First-principles data

Within r²SCAN, Cd₇In₅ in C2/m is found to have a cell volume per atom of 25 A^3/atom.

Within r²SCAN, V(SH)S in Pm is found to have a cell volume per atom of 16 A^3/atom.

Within optB86b-vdW, rhombohedral Bi2Te3 in R-3m is found to have an energy per unit area required to peel a layer from the bulk of 23.8 meV/Å^2, an IP of the freestanding monolayer of 5.538 eV, a 2D magnetization M_2D of a freestanding layer of 0 μB per nm², a theoretical monolayer E_g,dir − E_g of 0.23 eV and a theoretical bandgap difference ΔE_g (isolated layer minus bulk crystal) of 0.73 eV.

SrMg₈Zn₄ in I4/mmm was studied in r²SCAN, where its mean E_vac for a set of vacancies equals 1.04 eV.

Within HSE, La₂ZrO₅ in Pnma is found to have a theoretical band-gap energy of 5.6 eV.

A (100)-oriented surface of Sr₃ZnO in Pm3̄m was studied in r²SCAN, where its ΔE_ads of undissociated NH₃ at the r²SCAN level equals -0.55 eV.

ThGe2 in Cmmm was studied in r²SCAN, where its E_form equals -0.7 eV per atom.

Within r²SCAN, Sr₃In₂P₄ in Pnnm is found to have a ρ_calc of 4.20 g cm⁻³, a signed distance to the hull of all other phases (positive above) of -14 meV/atom and an atomization energy per atom of 3.66 eV per atom. In the lab, Sr3In2P4 (Pnnm) shows a density of 4.28 g/cm³ (orthorhombic, X-ray density).

Ba3Nb4O12 in P4/mmm was studied in HSE, where its ρ_calc equals 6.18 g cm⁻³ and its signed distance to the hull of all other phases (positive above) equals 22 meV/atom.

Mg₃Pd₄In₂ in P3̄m1 was studied in r²SCAN+rVV10, where its compression modulus equals 110 GPa.

Within r²SCAN+rVV10, GaAlBi₂ in I4̄2d is found to have a compression modulus of 45 GPa.

YZr3N4 in Pm-3m was studied in r²SCAN, where its E_form equals -1.9 eV per atom.

Within r²SCAN+rVV10, CdRh₂O₄ in Fd3̄m is found to have a G-modulus of 41 GPa and a modulus of elasticity of 115 GPa.

Within G0W0 from r²SCAN (with r²SCAN's spin-orbit coupling added), Ba₃PdSb₂ in Pnma is found to have a theoretical minimum direct band gap (G0W0+SOC) of 0.75 eV and a smallest vertical gap minus band gap by single-shot GW including spin-orbit effects of 0.03 eV.

rubidium lithium molybdate in Cc was studied in HSE, where its theoretical band-gap energy equals 6.2 eV.

CaNb₄O₆ in P4/mmm was studied in HSE, where its cell volume per atom equals 12 A^3/atom.

A (110)-oriented surface of BeCdSn₂As₄ in I4̄ was studied in r²SCAN+rVV10, where its surface energy per unit area equals 0.8 J/m2.

Within the study of a defect (r²SCAN, against HSE06's band edges), the Cᵢ defect in α-niobium dioxide is found to have an E_form (mid-gap Fermi level, growth conditions favoring the defect) of 3.82 eV and an interstitial formation energy at mid-gap (elemental reference) of 3.82 eV.

Sc₅GeTe₄ in C2/m was studied in r²SCAN, where its theoretical band-gap energy equals 0.0 eV.

The (010) surface of TiNbSn in Cmcm was studied in r²SCAN, where its WF equals 3.9 eV.

A (110)-oriented surface of Ti₈C₃N₂ in C2/m was studied in r²SCAN, where its surface energy per unit area equals 2.5 J/m2.

Within r²SCAN, a (0001)-oriented surface of PtTl in P6/mmm is found to have a surface energy per unit area of 0.6 J/m2.

Within r²SCAN, a (201̄)-oriented surface of CoSbSe in P2/m is found to have a surface energy per unit area of 0.7 J/m2.

Within the study of a defect (r²SCAN, along one configuration coordinate), the Ni(Cu) defect in Cu₃In₂GaSe₆ in C2 is found to have a width of the acceptor-related luminescence band at room temperature of 0.15 eV.

Within TASK, In3AlAs4 in I-42m is found to have a theoretical difference between the minimum direct gap and the fundamental gap with the TASK functional of 0.00 eV.

Within r²SCAN, BeAl2O4 in Pnma is found to have a single-particle level of the hole polaron measured from the VBM of 2.49 eV and a self-trapped hole (STH) binding energy of 0.807 eV.

Within r²SCAN, Sc6C3Se2 in C2/m is found to have a G-modulus of 70 GPa and a modulus of elasticity of 171 GPa.

A (041)-oriented surface of InTe₃ in Cmcm was studied in r²SCAN+rVV10, where its surface energy per unit area equals 0.3 J/m2.

Within r²SCAN+rVV10, SrSbF₅ in Pbcm is found to have a compression modulus of 46 GPa.

Within r²SCAN, the (301) surface of Al7Ti8NbN16 in P-1 is found to have a WF of 2.6 eV.

Bi₂₄RuSb₇S₄₈ in P1 was studied in r²SCAN+rVV10 (remark: the magnetic order is undecided), where its magnetization M equals 0.0 μB/atom.

CaAl2O(BO3)2 in R-3c was studied in r²SCAN, where its E_form equals -3.1 eV per atom.